Computed values

formula & space group & case & functional & result \\
\hline
MoLuO4Cl & P-1 & -1% biaxial strain in the (001) plane & GGA-PBEsol & lowest ω_opt(Γ) (< 0 if imaginary) 61.00 1/cm; mean high-frequency relative permittivity 3.928; n_∞ (orientational average) 1.982 \\
Hf2W intermetallic & I4/mmm & - & MACE-MPA-0 (machine-learned potential) & lowest ω_opt(Γ) (< 0 if imaginary) 81.41 1/cm \\
Li2ZrP2 (lithium zirconium phosphide) & P-3m1 & - & HSE12s+SOC & lowest ω_opt(Γ) (< 0 if imaginary) 166.2 1/cm \\
BaPt2Cu3 intermetallic & P6/mmm & - & PET-OMat-S (machine-learned potential) & lowest ω_opt(Γ) (< 0 if imaginary) 60.08 1/cm \\
beta-gallium monosulfide & P6_3/mmc & +3.6% shear strain between [1-100] and [0001] & PET-MAD-S 1.6+D3(BJ) (machine-learned potential) & lowest ω_opt(Γ) (< 0 if imaginary) 16.51 1/cm \\
Zn6S5Te & Cm & - & GGA-PBEsol & lowest ω_opt(Γ) (< 0 if imaginary) 44.88 1/cm \\
Ca3GeF2 & Cmcm & on the lattice of Ca3SnF2 & PBE0 & lowest ω_opt(Γ) (< 0 if imaginary) 52.05 1/cm \\
LuKPo2 & P6_3/mmc & - & PET-MAD-S 1.6 (machine-learned potential) & lowest ω_opt(Γ) (< 0 if imaginary) 21.84 1/cm \\
4H hexagonal metallic silver & - & -2% biaxial strain in the (0001) plane & optB88-vdW & lowest ω_opt(Γ) (< 0 if imaginary) 36.08 1/cm \\
Ga5PAs3Sb & R3m & +2.25% uniaxial strain along [11-20], other dimensions held & PET-OMat-S (machine-learned potential) & lowest ω_opt(Γ) (< 0 if imaginary) 38.69 1/cm \\
Cd3Mg2SSe4 & R3m & -1.5% biaxial strain in the (0001) plane & r²SCAN & lowest ω_opt(Γ) (< 0 if imaginary) 25.13 1/cm; mean high-frequency relative permittivity 5.335; n_∞ (orientational average) 2.310 \\
Ru4Sc2BCSi2 & Amm2 & on the lattice of Sc2Co4BCSi2 & HSE & lowest ω_opt(Γ) (< 0 if imaginary) 106.3 1/cm \\
BaMgAl intermetallic & I4/mmm & -2% uniaxial strain along [110] & GGA-PBEsol & lowest ω_opt(Γ) (< 0 if imaginary) 67.07 1/cm \\
BeHg3S4 (beryllium mercury sulfide) & I-42m & +0.5% biaxial strain in the (001) plane & GGA-PBEsol & lowest ω_opt(Γ) (< 0 if imaginary) 30.58 1/cm \\
Hf5Pt3 intermetallic & P-4m2 & on the lattice of Ti5Pt3 & GGA-PBEsol & lowest ω_opt(Γ) (< 0 if imaginary) 99.37 1/cm \\
CsRbAgSb (cesium rubidium silver antimonide) & Ama2 & - & PET-OMAD-S (machine-learned potential) & lowest ω_opt(Γ) (< 0 if imaginary) 31.71 1/cm \\
MoPt2Ag intermetallic & P4/mmm & - & GGA-PBEsol & lowest ω_opt(Γ) (< 0 if imaginary) 92.56 1/cm \\
GaIn3Se2S2 & R3m & +2% biaxial strain in the (0001) plane, other dimensions held & PET-OMat-S+D3(BJ) (machine-learned potential) & lowest ω_opt(Γ) (< 0 if imaginary) 17.61 1/cm \\
Cu6TaVS8 & P-4m2 & - & r²SCAN & lowest ω_opt(Γ) (< 0 if imaginary) 45.74 1/cm; isotropic average of the lattice thermal conductivity tensor at 300 K 5.404 W/m-K; in-plane (⊥ c) lattice thermal conductivity at 300 K 5.269 W/m-K; phonon thermal conductivity along the c-axis at 300 K 5.675 W/m-K; average lattice thermal conductivity of the isotopically pure crystal at 300 K 5.435 W/m-K \\
Hg2AgBSe4 & I-4 & -1.6% biaxial strain in the (001) plane & r²SCAN & lowest ω_opt(Γ) (< 0 if imaginary) 11.95 1/cm \\
Ba2ScTaO6 (barium scandium tantalum oxide) & P4/mmm & - & MACE-MPA-0 (machine-learned potential) & lowest ω_opt(Γ) (< 0 if imaginary) -49.50 1/cm \\
Cd2Zn4S3Se3 & P3m1 & +1% biaxial strain in the (10-10) plane & PET-OMAD-S (machine-learned potential) & lowest ω_opt(Γ) (< 0 if imaginary) 28.23 1/cm \\
Ni3Sn4 & C2/m & - & GGA-PBEsol & lowest ω_opt(Γ) (< 0 if imaginary) 96.04 1/cm \\
KLuO2 (potassium lutetium oxide) & R-3m & - & SevenNet-l3i5 (machine-learned potential) & lowest ω_opt(Γ) (< 0 if imaginary) 96.31 1/cm \\
pyrochlore lutetium dititanate & - & +0.5% biaxial strain in the (001) plane & GGA-PBEsol & lowest ω_opt(Γ) (< 0 if imaginary) -42.75 1/cm; mean high-frequency relative permittivity 6.094; n_∞ (orientational average) 2.469; Δn (n_e − n_o) -0.007 \\
ordered Sn0.25Si0.375Ge0.375 & Pm & +2% uniaxial strain along [001] & GGA-PBEsol & lowest ω_opt(Γ) (< 0 if imaginary) 42.23 1/cm \\
Ga2InNAs2 & Imm2 & +1.12% shear strain between [100] and [001] & PET-OMAD-S (machine-learned potential) & lowest ω_opt(Γ) (< 0 if imaginary) 55.49 1/cm \\
TaNiSi (tantalum nickel silicide) & C2/m & - & GGA-PBEsol & lowest ω_opt(Γ) (< 0 if imaginary) 124.3 1/cm; electron-phonon coupling parameter 0.337; mean free path of electrons at 300 K 6.012 nm \\
bismuth selenide iodide (BiSeI) & P6_3mc & - & rVV10 & lowest ω_opt(Γ) (< 0 if imaginary) 18.85 1/cm \\
Al4AsSb3 & R3m & - & GGA-PBEsol & lowest ω_opt(Γ) (< 0 if imaginary) 41.91 1/cm \\
TaCoRh & C2/m & -1.5% biaxial strain in the (001) plane & r²SCAN & lowest ω_opt(Γ) (< 0 if imaginary) 113.7 1/cm \\
Rb3ClI2 & P-3m1 & - & MACE-MPA-0 (machine-learned potential) & lowest ω_opt(Γ) (< 0 if imaginary) 35.70 1/cm \\